the reaction Ru(C6H6)(chd)* → Ru(cyclo[CCHCHCHCHCH])(chd)* + H* on Ru(0001) precovered with 1.3 C6H6 per nm², 1.59 nm² cell, chd: 1,3-cyclohexadiene by RPBE//rev-vdW-DF2 (remark: the barrier may be too high, as the path starts above the reactants' lowest state) -> reverse Ea relative to isolated adsorbed products 1.96 eV
the reaction MoOF* → MoF* + O* on Mo(110) precovered with 8.9 C per nm², 1.12 nm² cell by rev-vdW-DF2 (remark: this method missed its lab check on clean surfaces' barriers; the surface itself rearranges; the layer rearranges into a higher form than its reference, and a lower one may exist; the layer has a lower arrangement that the search missed; may include a further rebuilding of the surface) -> reverse Ea relative to isolated adsorbed products 1.11 eV
the reaction H2* → 2 H* on Ir(111) precovered with 16.5 Si per nm², 1.03 nm² cell by r2SCAN+rVV10//rev-vdW-DF2 (remark: the same calculation in rev-vdW-DF2 missed its lab check on clean surfaces' barriers; the layer has a lower arrangement that the search missed; the layer is metastable) -> reverse Ea relative to isolated adsorbed products 2.09 eV, transition-state energy relative to the gas-phase reactant 0.69 eV
the reaction SiH2Cl2* → SiH2Cl* + Cl* on Co/Si-terminated CoSi(100) precovered with 20.5 Co per nm², 1.17 nm² cell by optB88-vdW//rev-vdW-DF2 (remark: the same calculation in rev-vdW-DF2 missed its lab check on clean surfaces' barriers; an adsorbed state may be short-lived; the saddle is mainly another motion than the bond's breaking; further bonds break past the saddle) -> reverse Ea relative to isolated adsorbed products 2.23 eV
the reaction H2O* → OH* + H* on Al-terminated RuAl(100) precovered with 20.5 O per nm², 1.07 nm² cell by r2SCAN+rVV10//rev-vdW-DF2 (remark: the same calculation in rev-vdW-DF2 missed its lab check on clean surfaces' barriers; the surface itself rearranges; an adsorbed state may be short-lived; the layer rearranges into a higher form than its reference, and a lower one may exist; the layer has a lower arrangement that the search missed; the barrier may be too high, as the path starts above the reactants' lowest state; may include a further rebuilding of the surface) -> reverse Ea relative to isolated adsorbed products 4.56 eV
reaction HF* → F* + H* on Si-terminated tetragonal MoSi2(112) precovered with 14.5 F per nm², slab cell with a surface area of 1.24 nm² by optB88-vdW//rev-vdW-DF2 (remark: the same calculation in rev-vdW-DF2 missed its lab check on clean surfaces' barriers; the surface itself rearranges; the layer has a lower arrangement that the search missed; the layer rearranges into a higher form than its reference, and a lower one may exist; may include a further rebuilding of the surface) -> reverse Ea relative to isolated adsorbed products 2.03 eV
the reaction CuCl* → Cu* + Cl* on Al-terminated θ-CuAl2(001) precovered with 15.7 Al per nm², 1.46 nm² cell by rev-vdW-DF2 (remark: this method missed its lab check on clean surfaces' barriers; the surface itself rearranges; an adsorbed state may be short-lived) -> reverse Ea relative to isolated adsorbed products 0.47 eV
CCHCHCHC* → CHCHCHC* + C* on N-precovered Rh(111) (4.0 N/nm²), slab cell with a surface area of 1.01 nm² by RPBE//rev-vdW-DF2 (remark: the layer rearranges into a higher form than its reference, and a lower one may exist) -> reverse Ea relative to isolated adsorbed products 0.73 eV